Simulation summary

the (112̄0) CoNi₃Cu₃ surface (R3m) (film 3.7 angstroms in thickness) was studied in DFT-r2SCAN, where its electron work function equals 4.36 eV. the (100) La₃Ni₂N₃P₂ surface (I4/mmm) (film 5.7 angstroms in thickness) was studied in vdW-DF3-opt2, where its electron work function equals 3.05 eV.